{"compound": "am-InGaZnO4", "system": "O atom (bonded to 1 In, 1 Ga and 1 Zn; 2.80 Å from the defect) at interstitial H (charge +1; as a hydroxyl; nearest metals Zn at 2.2 Å, Ga at 2.3 Å, In at 2.4 Å, In at 2.6 Å and Zn at 2.7 Å)", "method": "r²SCAN", "remark": "not checked against measurements; a learned potential made the glass; without the cell's charged background, about 0.2 eV higher per unit of positive charge; with the core hole its sign may differ", "initial-state oxygen 1s core-electron binding energy minus its mean value in the film without defects [eV]": -0.01, "O 1s binding energy shift in the initial-state approximation, relative to the same atom without the defect [eV]": 0.17}
{"compound": "clean Si(001)-2x1", "system": "reaction H2O(g) → OH* + H* (dissociative adsorption) at the two atoms of one dimer (bare Si and bare Si), surface supercell of 2.36 nm²", "method": "r²SCAN+rVV10", "O-Si internuclear distance across the new bond in the optimized product structure [Å]": 1.65, "H-Si internuclear distance across the new bond in the optimized product structure [Å]": 1.49}
{"compound": "gas-phase reaction Ti(OMe)4 + H2O → Ti(OH)(OMe)3 + MeOH", "method": "transition-state theory on ωB97M-V//PBE0-D3(BJ)", "remark": "not checked against measurements; the saddle lies below the separated products; the barrier from the reactants' complex may be much higher", "log10 of the pseudo-first-order rate constant in s⁻¹ at 100 Pa of co-reactant and 200 °C": 0.3, "log10 of the pseudo-first-order rate constant in s⁻¹ at 100 Pa of co-reactant and 300 °C": 0.7, "log10 of the pseudo-first-order rate constant in s⁻¹ at 100 Pa of co-reactant and 400 °C": 1.0}
{"compound": "gas-phase electron-impact dissociative ionization e + COF2 → CF2⁺ + O + 2e", "method": "ωB97M-V//ωB97X-D3(BJ)", "remark": "not checked against measurements", "thermochemical threshold E_th(0 K) [eV]": 18.13}
{"compound": "H-covered 4H-SiC(11-20)", "system": "reaction SiH3(g) + H* → SiH4(g) (abstraction by a radical) at a surface Si atom, 1.07 nm² cell", "method": "RPBE//r²SCAN+rVV10", "remark": "r2SCAN+rVV10 missed its lab check on barriers; a barrierless path may exist", "activation barrier relative to the adsorbed state [eV]": 0.14, "transition state energy with respect to the isolated reactants [eV]": 0.21, "activation energy of the reverse reaction starting from the adsorbed products [eV]": 0.31, "overall kinetic barrier for reaction and desorption (largest cumulative climb between any state and a later one) [eV]": 0.21}
{"compound": "the reaction CCH2CH2CH(O)CHC* → CCHCH2CH(O)CHC* + H* on W(110)", "method": "harmonic transition-state theory on rev-vdW-DF2", "remark": "this method missed its lab check on barriers", "log10(k_f/s⁻¹) at 200 °C": 10.2, "log10(k_f/s⁻¹) at 300 °C": 10.7, "log10(k_f/s⁻¹) at 400 °C": 11.1, "log10 k_b (s⁻¹ per site, unit coverages) at 300 °C": 7.4}
{"compound": "ordered Ga0.125Al0.875N", "space_group": "Cm", "system": "Ge_Al defect, alloy with ordered site occupancy, 4b crystallographic site with 4 adjacent nitrogen atoms, 1.89 Å away on average", "method": "DD-RSH-CAM", "shortest Ge–N bond length, q = +1 [Å]": 1.85, "Ge displacement from the ideal lattice site, charge state +1 [Å]": 0.01, "shortest Ge–N bond length, q = -1 [Å]": 1.98, "Ge displacement from the ideal lattice site, charge state -1 [Å]": 0.02}
{"compound": "gas-phase abstraction Ta((CH3)3CN)(N(CH3)2)3 + H → Ta(CH3C(CH2)(CH3)N)(N(CH3)2)3 + H2", "method": "ωB97M-V//ωB97X-D3(BJ)", "quantum tunnelling correction factor at 100 °C from the Eckart model for the highest transition state": 3.8, "quantum tunnelling correction factor at 200 °C from the Eckart model for the highest transition state": 2.2, "quantum tunnelling correction factor at 300 °C from the Eckart model for the highest transition state": 1.7, "quantum tunnelling correction factor at 400 °C from the Eckart model for the highest transition state": 1.5}
{"compound": "porous OSG (SiCOH) with CH3/Si = 2/3 (Si27C18O45H54 cell)", "system": "reaction Si-O + HBr → Si-Br + H-O of one molecule with one Si-O bond, a single typical 1.62 Å bond between the attacked Si (bound to 3 O, 1 C) and the leaving O (bound to 2 Si, bond angle 141°)", "method": "transition-state theory on r²SCAN+rVV10", "remark": "not checked against measurements; the glass is a bond-switching model; rough, as the saddle's unstable mode wasn't resolved; no tunnelling or back reaction", "common logarithm of the preexponential factor A in s⁻¹ (T = 900 °C, zero-point contribution included)": 11.2}
{"compound": "Ru(0001) (clean surface)", "system": "surface Ru atom (bonded to 9 Ru, and to Si of the adsorbate; level with the adsorbate-free surface's top heavy atom; one of 2 alike) beside reacted SiH2 (split into SiH (on Ru) and H (on Ru)), adsorbed at a surface density of 0.99 × 10¹⁴ per cm²", "method": "PBEsol ΔSCF on r²SCAN+rVV10 geometries", "remark": "its lab check passed, but had no case like this; other products may be lower", "binding energy of the Ru 3d5/2 photoemission line (zero at the Fermi level, calibrated using one measured line) [eV]": 279.60, "E_B(Ru 3d5/2) − E_B(substrate Ru 3d5/2) [eV]": -0.39}
{"compound": "diamond (carbon)", "system": "(V_C + V_C) complex, most stable configuration of each charge state", "method": "HSE06", "remark": "the spin is unsure; it may have changed its form", "charge transition level ε(0/-1) relative to the VBM at -2% biaxial strain in the (001) plane, most favorable defect orientation [eV]": 2.411}
{"compound": "clean TiN(100)", "system": "C atom (bonded to 3 H and C; one of 2 alike) of intact adsorbed acetylacetone (enol), adsorbed at a surface density of 0.86 × 10¹⁴ per cm²", "method": "RPBE ΔSCF on r²SCAN+rVV10 geometries", "remark": "not checked against measurements; the hole is probably overscreened in this small cell", "core-level C 1s binding-energy shift (relative to C bonded to 3 H and C in gaseous Hacac, 1.49 Å from its heavy neighbour, after adding the adsorbate-free surface's work function) [eV]": -3.20}